First-principles data

CeHf3O8 (space group #2); DFT (r2SCAN); mass density 9.10 g/cm^3; decomposition energy ΔE_d (compound minus competing phases) 62 meV/atom; energy of cohesion 7.53 eV/atom
BaOSeZn (space group #186); r²SCAN+rVV10; mass density 5.46 g/cm^3; decomposition energy ΔE_d (compound minus competing phases) 38 meV/atom; energy of cohesion 4.36 eV/atom
Hg2MgSe3 (space group #44); r²SCAN+rVV10; mass density 6.56 g/cm^3; decomposition energy ΔE_d (compound minus competing phases) 36 meV/atom; energy of cohesion 2.52 eV/atom
La4MgMo2O12 (space group #2); r²SCAN+U; formation enthalpy -3.12 eV/atom
Co2LiNi8 (space group #12); PBEsol+DMFT at 600 K with a fixed double counting; magnetic-ion share of the DMFT DOS at the gap edge where that share is smaller (0 if gapless or if a wide band sets the gap) 0.00 %; site-averaged persistent magnetic moment μ_Co in DMFT 1.12 μB
FeZn6 (space group #225); DFT (r2SCAN); volume 14.5 Å3/atom
TiV2C3 (space group Immm); DFT (r2SCAN); K_0 302 GPa
spinel AlO4V2(101) slab (space group #227); DFT (r2SCAN); vacuum work function 2.77 eV
Ta5Mo6Fe (space group Immm), (011) surface; DFT (r2SCAN); surface energy per unit area 3.08 J/m^2
Lu6Mn23 (space group #225); DFT (r2SCAN); modulus of rigidity (G) 66 GPa; elastic modulus 152 GPa
pyrite-type N2Pd; DFT (r2SCAN); modulus of rigidity (G) 41.1 GPa; elastic modulus 103 GPa
Ni2S2Tl (space group #139), spin polarization neglected; DFT (r2SCAN); mass density 7.04 g/cm^3; energy of cohesion 3.85 eV/atom; total DOS at the Fermi energy 0.874 per eV per atom
CaLaMgO6Sb (space group #4), spin polarization neglected; DFT (r2SCAN); computed minimum direct energy gap 4.58 eV
O3ScV (space group #73); r²SCAN+U; K_0 195 GPa
GeLuRu(102) slab (space group #62); DFT (r2SCAN); surface energy per unit area 1.59 J/m^2
Ga2MgN4Sn (space group #121); G0W0@r²SCAN (with r²SCAN's spin-orbit coupling added); computed direct QP gap (G₀W₀+SOC) 2.61 eV; computed difference between the direct and fundamental band gaps (G0W0+SOC) 0.00 eV
Pt7Sc4Si2(101) slab (space group #55); DFT (r2SCAN); vacuum work function 4.07 eV
INaO3 (space group #160); DFT (r2SCAN); mass density 3.68 g/cm^3; decomposition energy ΔE_d (compound minus competing phases) 94 meV/atom; energy of cohesion 3.03 eV/atom [experiment: INaO3 (orthorhombic, Pnma): density 4.28 g/cm³ (298 K)]
LiPS4Zn (space group #82); AFQMC on cohesion (against r²SCAN); auxiliary-field quantum Monte Carlo correction to the cohesive energy 0.06 eV/atom
ZrSnTe4 (space group Cmc21); DFT (r2SCAN); formation enthalpy -0.65 eV/atom
Er4RhTe3 (space group #13); r²SCAN+rVV10 (remark: 4f levels left out); computed energy gap 0.00 eV
C3NTi4 (space group #166); derived from r²SCAN and from the RPA on formation and cohesion (on r²SCAN's orbitals); abs(ΔE_f(RPA) − ΔE_f(DFT)) 0.089 eV/atom
Fe5Ga2Si(114) slab (space group #139); DFT (r2SCAN); vacuum work function 4.65 eV
Bi4O17Sr8 (space group #8); DFT (r2SCAN); formation enthalpy -2.19 eV/atom